Si(100)-(2×1), with one F on each dimer atom, surface Si atom (bonded to 2 Si, and to C and Ga of the adsorbate; 1.2 Å below the adsorbate-free surface's top heavy atom) beside reacted GaMe3 (split into C2H6Ga (on Si) and CH3 (on Si)), coverage 0.85 per nm² | r²SCAN+rVV10 (remark: other products may be lower) | d(Si–Si): 2.36 angstrom | length of the Si-C bond to the adsorbed species: 1.89 angstrom | length of the Si-Ga bond to the adsorbed species: 2.43 angstrom
zinc-blende GaAs in F-43m, Si on As's site next to Si on Ga's site, charge 0, C3v symmetry | RPBE at r²SCAN's lattice | bond length r(Si–Si) in the defect center (64-site supercell, one k point): 2.335 angstrom
bare C54-TiSi2(001), surface Si atom (bonded to Si and 4 Ti, and to C of the adsorbate; level with the adsorbate-free surface's top heavy atom) beside reacted hexafluorobutadiene (split into C4F3 (on Si and Ti) and 3 × F (on Ti)), coverage 0.64 per nm² | r²SCAN+rVV10 (remark: the thin slab distorts; the surface is metastable, as it has a lower form; other products may be lower) | d(Si–Si): 2.58 angstrom | length of the shortest silicon–titanium bond: 2.62 angstrom | longest Si–Ti bond length: 2.88 angstrom | length of the Si-C bond to the adsorbed species: 1.90 angstrom